With HSE, we obtain for O at the S site of monolayer SnS in its puckered, phosphorene-type phase (free-standing) (remark: the defect holds the carrier little better than the perfect sheet does; the same atoms are lower as another defect; such values missed their lab check) a transition level above valence band (0/-2) of 2.32 eV, a transition level below conduction band (0/-2) of -0.09 eV and a transition level relative to the vacuum level (0/-2) of -2.89 eV. Calculations on the reaction Hf(NMe2)4 → Hf(NMe2)3* + NMe2* (Hf(NMe2)4 = tetrakis(dimethylamido)hafnium) at a full inhibitor layer of 1,3-dimethylimidazol-2-ylidene (bound by IMe → C5H7N2* + ½ H2; 3.4 per nm²), less one molecule per cell, on clean W(110) (at a gas pressure of 10 Pa, in a 1.48 nm² simulation cell) with transition-state theory on r2SCAN+rVV10 (remark: not checked against measurements; with estimated vibrations) yield a log10 of the prefactor of the reaction from the adsorbed state in s⁻¹ (250 °C) of 8.2 and a log10 of the rate constant of the reaction from the adsorbed state in s⁻¹ (250 °C) of -9.5. Calculations on interstitial Ru in bixbyite In2O3 [Ia-3] with r2SCAN with HSE06 band edges (remark: a lower state may be missing; less sure for a partly filled d or f shell; an unsure finite-size correction; the carriers may be the host's own; a charge may not be stable; the host's gap may be too narrow) yield a transition level above valence band (+5/+4) of 0.31 eV and a transition level below conduction band (+5/+4) of 2.29 eV. With HISS, we obtain for oxygen-site nitrogen (N<sub>O</sub>) in monoclinic gallium oxide (O site with Ga coordination number 3 and average bond distance 1.91 Å, supercell moment 1 μB for charge +2, 0 μB for charge +1, metastable atomic arrangement for charge +1) (remark: such values missed their lab check) a vertical emission energy if radiative (electron capture at charge +2) of 0.84 eV and a vertical photoionization energy (electron release from charge +1) of 4.64 eV. With transition-state theory on RPBE//r2SCAN+rVV10, we obtain for the etch step (*Si)GeCl3 + H2O(g) → *SiH + GeCl3(OH)(g) (H2O breaking the last Ge-Si back bond) on H-terminated Si(111) (one H per surface Si atom) (1.15 nm² supercell) (remark: r2SCAN+rVV10 missed its lab check on barriers) a log10 of the rate of crossing the barrier in s⁻¹ (from the gas at 1 Torr, per free site, 25 °C) of -34.5, a log10 of the rate of crossing the barrier in s⁻¹ (from the gas at 1 Torr, per free site, 250 °C) of -18.5 and a log10 of the rate of crossing the barrier in s⁻¹ (from the gas at 1 Torr, per free site, 600 °C) of -9.8. Calculations on tetragonal (P42/nmc) ZrO2 with Gd on 6.25% of the cation sites and compensating vacancies on 1.56% of the O sites (clamped to the polar phase's (111) plane at +1% biaxial strain, in its own lowest orientation, one quasi-random Zr30Gd2O63 cell) with r2SCAN+rVV10 yield a density of 6.149 g/cm³ and an effective polar phonon frequency of 199 cm-1. With GGA-PBEsol, we obtain for Cu<sub>2</sub>ScAl [Fm-3m, No. 225] (relaxed using the r2SCAN functional) a product ρλ of resistivity and mean free path (constant mean free path) of 12.2 ×10⁻¹⁶ Ω m². With optB88-vdW//rev-vdW-DF2, we obtain for the reaction CHNH* → CNH* + H* on Al-terminated RuAl(100) (remark: not checked against measurements) a reaction energy (each species adsorbed separately) of 0.68 eV.